crystal; symmetry; case; method; remark; result
WO2; Fm-3m; (110) surface, 3.5 Å film; r2SCAN meta-GGA; -; DOS within ~0.2 eV of EF 0.699 states/eV per atom
LaIr2Al3; Cmcm; (110) surface, 6.2 Å film; r2SCAN meta-GGA; -; DOS within ~0.2 eV of EF 0.510 states/eV per atom
NdCu2In; Fm-3m; -; LDA+U; -; "DOS within ~0.2 eV of EF 1.844 states/eV per atom; average vF 1.736 10⁵ m/s; degree of spin polarisation around EF 56.87 %; maximum spin magnetic moment on a single atom 3.389 μ_B"
PtRh4Ta5(101) surface; P4/mmm; 11.2 Å thick film; GGA-PBEsol; -; DOS within ~0.2 eV of EF 0.784 states/eV per atom
Y3C2; R-3m; -; vdW-DF3-opt2; -; DOS within ~0.2 eV of EF 0.354 states/eV per atom
AlWNbTi; F-43m; -; r2SCAN meta-GGA; -; "DOS within ~0.2 eV of EF 0.298 states/eV per atom; average vF 2.069 10⁵ m/s"
AlCo2Zr2(010) surface; Immm; 7.8 Å thick film; DFT-LDA; -; DOS within ~0.2 eV of EF 0.704 states/eV per atom
ScTi3; Cmcm; -; r2SCAN meta-GGA; -; DOS within ~0.2 eV of EF 0.823 states/eV per atom
PtZnCaGe2(100) surface; I-4m2; 4.2 Å thick film; GGA-PBEsol; doubtful; DOS within ~0.2 eV of EF 0.401 states/eV per atom
YRh2Zn2; P4/mbm; -; r2SCAN-L; -; DOS within ~0.2 eV of EF 0.320 states/eV per atom
Pd2GeSi; P4mm; (110) surface, 19.3 Å film; GGA-PBEsol; -; DOS within ~0.2 eV of EF 0.240 states/eV per atom
Au3Rh2Y3; -; (10-10) slab, with a thickness of about 12 Å, orientation given in the ordered crystal's own axes; r2SCAN meta-GGA; -; DOS within ~0.2 eV of EF 0.420 states/eV per atom
Ir2HfSc(100) surface; I4/mmm; 8.8 Å thick film; r2SCAN meta-GGA; doubtful; DOS within ~0.2 eV of EF 0.583 states/eV per atom
FeVTa2(110) surface; Fm-3m; 4.3 Å thick film; MS0; -; DOS within ~0.2 eV of EF 0.922 states/eV per atom
Rh2B(010) surface; Pnma; 7.5 Å thick film; SG4; -; DOS within ~0.2 eV of EF 1.064 states/eV per atom
Mo8Ti(010) surface; C2/m; 4.4 Å thick film; r2SCAN meta-GGA; -; DOS within ~0.2 eV of EF 1.010 states/eV per atom
Cu4Zr3Sc(110) surface; P4/mmm; 11.3 Å thick film; LDA (VWN); -; DOS within ~0.2 eV of EF 1.194 states/eV per atom
tantalum diboride (TaB2); I4_1/amd; (100) face, 9.5 Å thick film; HSE06 hybrid DFT; -; DOS within ~0.2 eV of EF 0.180 states/eV per atom
Sc2TeSe(11-20) surface; P-6m2; 5.8 Å thick film; HISS; -; DOS within ~0.2 eV of EF 0.366 states/eV per atom
Ta2TiC2(110) surface; C2/c; 8.8 Å thick film; HSE06 hybrid DFT; -; DOS within ~0.2 eV of EF 0.311 states/eV per atom
Ti3Ir2NiInAl2; Amm2; (010) surface, 18.7 Å film; r2SCAN meta-GGA; -; DOS within ~0.2 eV of EF 0.571 states/eV per atom
Mo5NbTa4; P4/mmm; -; MVS; -; DOS within ~0.2 eV of EF 0.714 states/eV per atom
La6GeSe5(010) surface; C2/m; 12.8 Å thick film; r2SCAN+SOC; -; DOS within ~0.2 eV of EF 0.554 states/eV per atom
Al4Cu2Co(010) surface; Cm; 5.5 Å thick film; DFT-LDA; -; "DOS within ~0.2 eV of EF 0.606 states/eV per atom; degree of spin polarisation around EF -12.74 %; maximum spin magnetic moment on a single atom 0.604 μ_B"
WHfO4; -; (100) slab, film thickness ca. 10 Å, Miller indices {110} referred to the underlying tetragonal lattice; MGGAC; -; DOS within ~0.2 eV of EF 0.448 states/eV per atom
NiRhMo2; Pmmm; -; r2SCAN+rVV10; -; "DOS within ~0.2 eV of EF 0.727 states/eV per atom; average vF 3.649 10⁵ m/s"
Ti2InN; P63/mmc; (11-20) surface, 6.1 Å film; DFT-LDA; -; DOS within ~0.2 eV of EF 0.649 states/eV per atom
BaAu2GaSi; P4/nmm; (100) surface, 4.5 Å film; r2SCAN+SOC; doubtful; DOS within ~0.2 eV of EF 0.400 states/eV per atom
AlIrTcTa(110) surface; F-43m; 13.1 Å thick film; rev-vdW-DF2; -; DOS within ~0.2 eV of EF 0.410 states/eV per atom
CuIr2Nb(100) surface; I4/mmm; 7.9 Å thick film; r2SCAN meta-GGA; -; DOS within ~0.2 eV of EF 0.820 states/eV per atom
InRh2Hf2; P4/mbm; -; N12; doubtful; DOS within ~0.2 eV of EF 0.630 states/eV per atom
Al6Ti(100) surface; C2/m; 4.7 Å thick film; HSE06 hybrid DFT; doubtful; DOS within ~0.2 eV of EF 0.384 states/eV per atom